Calculated properties

| Compound | Symmetry | Method | Result |
|---|---|---|---|
| Ge₃Ru₂ | #116 | r2SCAN | first-order pressure coefficient of the electronic gap -6.4 meV/GPa; calculated volume deformation potential of the band gap a_V 1.14 eV; calculated rate of change of the minimum vertical gap with the natural logarithm of volume 1.14 eV; bulk modulus 177 GPa |
| CaSbSr | #139 | r2SCAN+rVV10 | first-order pressure coefficient of the electronic gap -71.9 meV/GPa; calculated volume deformation potential of the band gap a_V 2.61 eV; calculated rate of change of the minimum vertical gap with the natural logarithm of volume 1.74 eV; bulk modulus 36.3 GPa |
| P₅Rb₃S₁₈Zr₂ | #9 | r2SCAN+rVV10 | first-order pressure coefficient of the electronic gap 8.3 meV/GPa; calculated volume deformation potential of the band gap a_V -0.12 eV; calculated rate of change of the minimum vertical gap with the natural logarithm of volume 0.09 eV; bulk modulus 15.0 GPa |
| IrO₆PtZn | #163 | r2SCAN | first-order pressure coefficient of the electronic gap -8.8 meV/GPa; calculated volume deformation potential of the band gap a_V 1.23 eV; calculated rate of change of the minimum vertical gap with the natural logarithm of volume 1.13 eV; volume scaling exponent of the magnetic moment 0.46; bulk modulus 139 GPa |